Computed values

Task: estimate the r2SCAN result for Sr2(AsO4)Cl (Cmce).
Answer: enthalpy of formation -2.62 eV/atom

Q: What does r2SCAN give for AuHf23O48 (Imm2)?
A: The enthalpy of formation is -3.57 eV/atom.

Q: What does HSE06 give for triclinic La4W6O23F (P-1, #2)?
A: The enthalpy of formation is -2.68 eV/atom.

Q: What does r²SCAN+rVV10 give for Ra4BaO5 (I4/m)?
A: The enthalpy of formation is -2.65 eV/atom.

Experimentally, SiO2 (cristobalite) has a formation enthalpy of -909.5 kJ/mol (298 K, marked uncertain).
Q: What does PBE0 give for pyrite-type SiO2 (Pa-3)?
A: The enthalpy of formation is -2.36 eV/atom.

Task: estimate the r2SCAN result for Sc4Os3In (P4/mmm).
Answer: enthalpy of formation -0.47 eV/atom

Task: estimate the r²SCAN+rVV10 result for K3Na3Bi7Te14 (Pm).
Answer: enthalpy of formation -0.62 eV/atom

Q: What does r2SCAN give for trigonal VBO4 (P3121, #152)?
A: The enthalpy of formation is -2.50 eV/atom.

Q: What does r2SCAN give for hexagonal InZr2S3 (P-6m2, #187)?
A: The enthalpy of formation is -1.46 eV/atom.

Q: What does r2SCAN give for rhombohedral Ni3S8 (R-3, #148)?
A: The enthalpy of formation is -0.30 eV/atom.

Task: estimate the r²SCAN+rVV10 result for KGd3S4F2 (P-3m1).
Answer: enthalpy of formation -2.84 eV/atom

Task: estimate the r2SCAN result for monoclinic Sc3C2 (C2/m, #12).
Answer: enthalpy of formation -0.58 eV/atom

Task: estimate the r²SCAN+rVV10 result for rhombohedral RaB2O4 (R-3, #148).
Answer: enthalpy of formation -2.88 eV/atom

Experiment gives Li2S (Fm-3m) a formation enthalpy of -441.4 kJ/mol, or -1.525 eV/atom (298.15 K).
Task: estimate the r2SCAN result for antifluorite Li2S.
Answer: enthalpy of formation -1.51 eV/atom

Q: What does r²SCAN+U give for trigonal NiU2O6 (P321, #150)?
A: The enthalpy of formation is -3.11 eV/atom.

Task: estimate the r2SCAN result for PdTiF6 (R-3).
Answer: enthalpy of formation -2.83 eV/atom